With B2GP-PLYP-D3(BJ)//ωB97X-D3(BJ), we obtain for the gas-phase dissociation AsH2(OiPr) → AsH(OiPr) + H (remark: not checked against measurements) a bond dissociation energy at 0 K of 2.84 eV.